* AsP3 (P-1, triclinic): PET-OMat-S (machine-learned potential) (remark: doubtful: it includes the strain energy of another functional's geometry) ΔE_f 0.0 eV/atom
* TaRu3Al2 (P4/mmm, tetragonal): r2SCAN+SOC ΔE_f -0.7 eV/atom
* Ac4Se2TeSH4 (C2/m): r2SCAN ΔE_f -1.7 eV/atom
* ZnCdHg2Te4 (P-42m, tetragonal): MACE-MPA-0 (machine-learned potential) ΔE_f -0.3 eV/atom
* La6RuSn2 (P-62m): HSE06 (remark: doubtful: it includes the strain energy of another functional's geometry) ΔE_f -0.6 eV/atom
* BeZn3Se4 (R3m, rhombohedral): r2SCAN+rVV10 ΔE_f -0.8 eV/atom
* CdSnZn2Te4 (I-4, tetragonal): LDA (remark: doubtful: it includes the strain energy of another functional's geometry) ΔE_f -0.2 eV/atom
* MoAlN2 (P3m1, trigonal): rev-vdW-DF2 (remark: doubtful: it includes the strain energy of another functional's geometry) ΔE_f -0.8 eV/atom
* HfZn3Al2Ga (C2/m, monoclinic): r2SCAN ΔE_f -0.2 eV/atom
* Ga8SeS7 (Cm, monoclinic): PET-OMat-S+D3(BJ) (machine-learned potential) ΔE_f -0.7 eV/atom
* Ru12Al2Ga (I4/m, tetragonal): LDA (remark: doubtful: it includes the strain energy of another functional's geometry) ΔE_f 0.0 eV/atom
* Ag2SnSe3 (Cmc21, orthorhombic): r2SCAN+D3(BJ)-ATM ΔE_f -0.3 eV/atom
* BaAu4As2 (C2/m, monoclinic): OFR2 (remark: doubtful: it includes the strain energy of another functional's geometry) ΔE_f -0.3 eV/atom
* TaVN (P3m1, trigonal): optPBE-vdW (remark: doubtful: it includes the strain energy of another functional's geometry) ΔE_f -0.9 eV/atom
* SnGe2SiTe4S4 (P2, monoclinic): PBEsol ΔE_f -0.2 eV/atom
* BIBO (BiB3O6): PBEsol ΔE_f -2.2 eV/atom
* HfZrTiSiO8 (I-4): r2SCAN (remark: doubtful: it includes the strain energy of another functional's geometry) ΔE_f -3.5 eV/atom
* BeCuAgCl4 (I-4, tetragonal): PBEsol ΔE_f -0.9 eV/atom
* Zr4AsSeS4 (Cm): HSE06 (remark: doubtful: it includes the strain energy of another functional's geometry) ΔE_f -1.6 eV/atom
* LiSbS (P21/m, monoclinic): HSE06 (remark: doubtful: it includes the strain energy of another functional's geometry) ΔE_f -0.8 eV/atom
* Lu4C3 (I-43d, cubic): r2SCAN-L (remark: doubtful: it includes the strain energy of another functional's geometry) ΔE_f -0.5 eV/atom
* HfRuNiSi2 (I-4m2, tetragonal): MACE-MPA-0 (machine-learned potential) ΔE_f -0.7 eV/atom
* Hg4Tl8TeSeO2 (C2/m, monoclinic): PBEsol ΔE_f -0.2 eV/atom
* YZrTiNi9 (R3m, rhombohedral): HSE06 ΔE_f -0.3 eV/atom
* Sc5GeSe5 (C2/m): HSE06 ΔE_f -1.8 eV/atom
* damiaoite (PtIn2): PBEsol ΔE_f -0.5 eV/atom
* Cu4SiGeTe6 (Cm, monoclinic): BEEF-vdW ΔE_f -0.1 eV/atom
* CsNa2H3 (Immm): r2SCAN ΔE_f -0.3 eV/atom
* Mg2PbGe3Sn2Se8 (C2/m, monoclinic): r2SCAN ΔE_f -0.6 eV/atom
* Sr2CuS3 (Immm, orthorhombic): MACE-MPA-0 (machine-learned potential) ΔE_f -1.4 eV/atom
* V2Sn2S3Se5 (Cm, monoclinic), atomically thin sheet, layer number N = 1: PET-OMat-S (machine-learned potential) (remark: doubtful: it includes the strain energy of another functional's geometry) ΔE_f -0.5 eV/atom
* CoSn4 (Ccce, orthorhombic): N12 ΔE_f -0.2 eV/atom